Computed values

At the HSE06 level, triclinic Hf3SnO8 in P1 shows a theoretical least direct gap of 5.37 eV.

According to r²SCAN, the (101) surface plane of tetragonal dimanganese boride in I4/mcm has a work function of 4.07 eV.